Q: What does r2SCAN+rVV10 give for the NaCl (100)/Bi2Al4O9 (001) interface?
A: The work of separation is 0.372 J/m², the shortest distance across is 2.38 Å and the interface dipole is 0.168 eV.

Task: estimate the r²SCAN result for beta-MoB2 (space group R-3m) (partner: Cu(001)).
Answer: work of adhesion to Cu(001) by r2SCAN 2.64 J/m², wetting ratio with Cu(001) by r2SCAN 0.76 and energy of the interface with Cu(001) by r2SCAN 1.50 J/m²

Task: estimate the PBEsol result for the Ti6IrGa(321) surface (space group Pm-3).
Answer: surface energy 2.25 J/m2

Q: What does r2SCAN+rVV10 with HSE06 band edges give for a film of SrCl2 (110) on ferroelectric orthorhombic ZrO2 (110), lattice match 4?
A: The valence offset (film less substrate) is -0.197 eV and the conduction offset (film less substrate) is 0.950 eV.

Q: What does r2SCAN+rVV10 with HSE06 band edges give for In (110) on top of cubic C (100), lattice match 3 (remark: this method failed a lab check: a barrier's change between two metals on one substrate)?
A: The electron barrier is 4.18 eV and the hole barrier is 1.12 eV.
In experiments on In on C (diamond), the Schottky barrier for holes is 0.81 eV ((001) face, hydrogen-terminated surface, I-V).

Q: What does r2SCAN+rVV10 with HSE06 band edges give for Pm-3m YZn(100) on Pnma CaTiO3(010) (remark: this method failed a lab check: a barrier's change between two metals on one substrate)?
A: The electron barrier is 0.183 eV and the hole barrier is 3.74 eV.

Task: estimate the r2SCAN+rVV10 with HSE06 band edges result for P42/mnm FeGa3(111) on Fm-3m K2S(111).
Answer: valence offset (film less substrate) 1.37 eV and conduction offset (film less substrate) -1.06 eV

Q: What does r2SCAN+rVV10 give for Pm-3m SrTl(100) on Fm-3m SrO(100)?
A: The shortest distance across is 2.38 Å and the interface dipole is 1.96 eV.

Q: What does r2SCAN+rVV10 with HSE06 band edges give for a film of LiF (100) on Si (100)?
A: The valence offset (film less substrate) is -4.70 eV and the conduction offset (film less substrate) is 6.03 eV.

Q: What does r2SCAN+rVV10 with HSE06 band edges give for a film of GaAs (110) on orthorhombic BaTiO3 (010)?
A: The valence offset (film less substrate) is 3.46 eV and the conduction offset (film less substrate) is 1.25 eV.

Task: estimate the r2SCAN+rVV10 result for the Mg (10-10)/HoTl (110) interface.
Answer: work of separation 1.59 J/m², shortest distance across 2.79 Å and contact potential -0.105 eV

Task: estimate the r2SCAN+rVV10 result for the BaCl2 (100)/Si (111) interface.
Answer: shortest distance across 2.24 Å

Task: estimate the r2SCAN+rVV10 result for the Ru (10-11)/CdF2 (110) interface (remark: this method failed a lab check: work of separation).
Answer: work of separation 1.47 J/m²

Task: estimate the r²SCAN result for Mo2Ni3P (space group P4332).
Answer: shear modulus 118 GPa and Young's modulus 309 GPa

Task: estimate the r2SCAN+rVV10 with HSE06 band edges result for I4/mmm In(101) on P42/mnm TiO2(110) (remark: this method failed a lab check: a barrier's change between two metals on one substrate).
Answer: electron barrier 0.419 eV and hole barrier 2.96 eV

Task: estimate the r2SCAN+rVV10 result for the PrCd (100)/MgO (100) interface.
Answer: shortest distance across 2.68 Å and interface dipole 1.61 eV

Q: What does r2SCAN+rVV10 give for the LiI (110)/Si2CN4 (100) interface?
A: The work of separation is 0.491 J/m², the shortest distance across is 1.98 Å and the interface dipole is -0.213 eV.

Q: What does r2SCAN+rVV10 with HSE06 band edges give for a film of PbSe (100) on Si (100)?
A: The valence offset (film less substrate) is 0.239 eV and the conduction offset (film less substrate) is -0.566 eV.

Task: estimate the r²SCAN result for Zn2InSbO6 (space group R3).
Answer: magnetic moment 0.00 μB/atom

Task: estimate the r2SCAN+rVV10 result for the Ir (111)/Ti3AlC2 (0001) interface.
Answer: work of separation 6.18 J/m², shortest distance across 2.50 Å and contact potential 0.832 eV

Task: estimate the r2SCAN+rVV10 result for the hexagonal NbN (10-10)/monoclinic Ga2O3 (100) interface.
Answer: shortest distance across 1.96 Å and interface dipole 0.492 eV

Q: What does r2SCAN+rVV10 give for the KF (100)/GdTaO4 (001) interface?
A: The work of separation is 0.867 J/m², the shortest distance across is 2.28 Å and the interface dipole is -2.43 eV.

Q: What does r²SCAN give for Zr4InSi4 (space group Immm)?
A: The volume is 18.3 Å³/atom.

Q: What does r²SCAN give for the PdInSn(010) surface (space group Fmmm)?
A: The surface energy is 0.66 J/m2.

Q: What does r2SCAN+rVV10 with HSE06 band edges give for R-3m CdCl2(0001) on Fm-3m ThO2(111)?
A: The valence offset (film less substrate) is -2.18 eV and the conduction offset (film less substrate) is -3.35 eV.

Task: estimate the r²SCAN result for Zr4Zn2O (space group C2/m).
Answer: formation energy -1.02 eV/atom

Q: What does HSE06 give for SrAlSiN3 (space group Cc)?
A: The computed least direct gap is 4.74 eV and the computed band gap with spin-orbit coupling is 4.59 eV.

Q: What does r2SCAN+rVV10 with HSE06 band edges give for I-43d Bi4Ge3O12(100) on I41/amd TiO2(112)?
A: The valence offset (film less substrate) is 0.304 eV and the conduction offset (film less substrate) is 1.29 eV.

Task: estimate the r2SCAN+rVV10 result for Fm-3m Au(111) on Pbcn W2C(010).
Answer: work of separation 3.35 J/m² and shortest distance across 2.23 Å

Task: estimate the r2SCAN+rVV10 result for the SrF2 (111)/BaTe (100) interface.
Answer: work of separation 0.416 J/m², shortest distance across 2.64 Å and interface dipole -0.335 eV

Task: estimate the HSE06 result for Tl2BeIn4F8 (space group P-4n2).
Answer: computed band gap 2.26 eV

Task: estimate the r2SCAN+rVV10 result for the Pd (110)/CaS (100) interface, lattice match 2 (remark: this method failed a lab check: work of separation).
Answer: work of separation 1.95 J/m²